Simulation summary

SiH2OH* → SiH2* + OH* on Ru(10-15) by harmonic transition-state theory on rev-vdW-DF2 (remark: this method missed its lab check on barriers; the barrier may be far too high, as the path may not begin at the reactant's lowest pose) => log10 of the backward rate constant in site⁻¹ s⁻¹ at 300 °C and unit coverages 3.0